First-principles data

F8 Hf1 Ti1 in P2, monoclinic | PET-MAD-S 1.6+D3(BJ) (machine-learned potential) | formation enthalpy -3.8 eV/atom
Ga2 P1 Sb1 in P3m1, trigonal | DFT (PBE) | volume 25 Å3/atom
B2 N1 P1 in P-6m2, hexagonal | GFN1-xTB (tight binding) (remark: doubtful: it relaxed to a cell whose proportions differ from the given one's by over 8%) | bulk modulus K 108 GPa
Fe1 Se1 Te1 in Pmn21, orthorhombic, +0.75% uniaxial strain along [010] | DFT (PBEsol) | a-axis length 3.693 Å | b-axis length 4.981 Å | unit-cell edge length c 5.933 Å | theoretical density 7.987 g/cm³ | average nearest-neighbour interatomic distance 2.412 Å | d_min(Fe–first shell) 2.381 Å
Ga3AlS6 in Cm | DFT (PBE) | theoretical density 3.623 g/cm³ | average nearest-neighbour interatomic distance 2.326 Å | a-axis length 15.60 Å | b-axis length 3.657 Å | unit-cell edge length c 7.063 Å | angle between the a and c axes of the conventional cell 102.9 °
As1 Ga1 In3 P3 in Pmm2, orthorhombic, -2.4% biaxial strain in the (001) plane | HSE06@PBE | computed energy gap 1.2 eV
S5 Se3 Sn4 in Cm, monoclinic, +0.8% uniaxial strain along [100] | DFT (PBEsol) | d_max from Sn to its first coordination shell 2.702 Å | ⟨ε_⊥⟩ -0.185 %
Nb1 S4 Se4 W3 in P3m1, trigonal | GFN1-xTB (tight binding) | volume 18 Å3/atom
VW2Ge3Si3 in Cm, -4.5% biaxial strain in the (001) plane | DFT (PBEsol) | a-axis length 11.98 Å | b-axis length 3.089 Å | unit-cell edge length c 7.921 Å | theoretical density 10.30 g/cm³ | average nearest-neighbour interatomic distance 2.491 Å | d_min(Ge–first shell) 2.506 Å
O6 Pb2 Ru1 Ta1 in Fm-3m, cubic | DFT (PBE) | theoretical density 10.02 g/cm³ | average nearest-neighbour interatomic distance 2.174 Å | a-axis length 8.068 Å | mean Ru-site bond distance (CN = 6) 2.033 Å
h-YFeO3 in P63/mmc, hexagonal | HSE06 hybrid DFT (remark: not the ground state) | computed energy gap 2.1 eV [experiment: YFeO3 (Pnma): band gap = 2.58 eV (indirect, n-type)]
L10 NiCu in P4/mmm, tetragonal, +4.5% biaxial strain in the (100) plane, other dimensions held | PET-OMAD-S (machine-learned potential) | E(ε) − E(0) 50.86 meV atom⁻¹ | direction-averaged in-plane stress σ_ip (positive for tension) 15.08 GPa